Calculated properties

According to r2SCAN+rVV10, wurtzite GaN with 16.7% Ca and 16.7% Hf on the cation sublattice ((0001) epitaxial film, -2% biaxial strain, alloy modeled by one Ga32Ca8Hf8N48 SQS) (remark: this method missed its lab check) has an ε_∞,⊥ of 5.74 and an out-of-plane optical dielectric constant (parallel to c) of 5.92.